Simulation summary

Formula; Space group; Case; Functional; Remark; Result
TaN; P6̄m2, No. 187; Zn at the Ta position, element-rich limits at μ_i = μ_i(pure element) or where a vacancy formation energy reaches zero, other compounds neglected; PBEsol on r2SCAN geometries; not checked against measurements; "heat of solution of bulk zinc at the Ta-rich limit 4.10 eV; heat of solution of bulk zinc at the N-rich limit 1.43 eV"
TaB₂; P6/mmm, No. 191; In at the Ta position; PBEsol on r2SCAN geometries; not checked against measurements; defect formation energy of dissolved In, chemical potentials fixed by bulk In and bulk Ta 5.54 eV